PET-OMAD-S (machine-learned potential) run on ScAlN2 (space group R-3m) finished: bulk modulus K = 226 GPa
PET-MAD-S 1.6 (machine-learned potential) run on Ti2NbTaN4 (space group Cmmm) finished: bulk modulus K = 265 GPa